First-principles data

| compound | space group | system | functional | remark | effective mass of electrons [m₀] |
|---|---|---|---|---|---|
| MoO<sub>2</sub>Br<sub>2</sub> (molybdenum dibromide dioxide) | Cc, #9 | atomically thin sheet, 2 layers | rev-vdW-DF2 | - | 0.66 |
| ordered AlP<sub>0.5</sub>As<sub>0.25</sub>Sb<sub>0.25</sub> | Pmm2, #25 | - | BLYP | - | 0.20 |
| PtSnS<sub>4</sub> | C2/m, #12 | - | vdW-DF | - | 0.51 |
| Sb2SeSTe | P2/m | - | LDA | - | 0.11 |
| TlGaSe<sub>2</sub> (thallium gallium diselenide) | I4/mcm, #140 | - | PBE | - | 0.35 |
| VAlC<sub>2</sub> | P6<sub>3</sub>mc, #186 | - | PBEsol | - | 0.62 |
| In4TeSeS2 | Cm | sheet, 1 layer | PBE+D3(BJ) | - | 0.21 |
| 3R-MoS2 | R3m | sheet, 4 layers | PBE+D3(BJ) | - | 0.74 |
| Zr2SnGeO8 | P2/m | - | PBEsol | - | 0.38 |
| AlInS<sub>3</sub> | Cm, #8 | - | r2SCAN+D4 | doubtful | 0.41 |
| ordered CsBr<sub>0.5</sub>I<sub>0.5</sub> | P4/mmm, #123 | - | PBEsol | - | 0.28 |
| ordered Sn<sub>0.25</sub>Si<sub>0.75</sub>C | P-43m, #215 | - | LAK | - | 0.46 |
| tetradymite-type Sb<sub>2</sub>SeTe<sub>2</sub> | R-3m, #166 | atomically thin sheet, 1 layer | RPBE+D3(BJ) | - | 0.11 |
| ordered AlTe<sub>0.25</sub>Se<sub>0.375</sub>S<sub>0.375</sub> | P3m1, #156 | - | PBE+D3(BJ) | - | 0.61 |
| ordered W<sub>0.5</sub>Mo<sub>0.5</sub>Se<sub>2</sub> | Pmma, #51 | atomically thin sheet, 1 layer | rev-vdW-DF2 | doubtful | 0.50 |
| In<sub>2</sub>Sc<sub>3</sub>YN<sub>6</sub> | C2/m, #12 | - | LDA | - | 0.30 |
| La<sub>8</sub>O<sub>4</sub>Se<sub>3</sub>S<sub>5</sub> | P1, #1 | - | PBE+D3(BJ) | doubtful | 1.34 |
| B2TaNbO8 | I-4m2 | - | PBEsol | doubtful | 4.19 |
| La4SeSO12 | C2 | - | AM05 | - | 1.28 |
| Cd6SeSTe4 | Cm | - | LDA | - | 0.05 |
| Sn<sub>2</sub>ZrS<sub>6</sub> | C2/m, #12 | - | GLLB-SC | - | 0.82 |
| As<sub>2</sub>Se<sub>3</sub> (arsenic triselenide) | P2<sub>1</sub>/c, #14 | atomically thin sheet, 2 layers | PBE+D3(BJ) | - | 1.07 |
| CaFCl | P3m1, #156 | - | PBE+D3(BJ) | - | 1.32 |
| Ga2TeSe | R3m | sheet, 2 layers | PBE | - | 0.14 |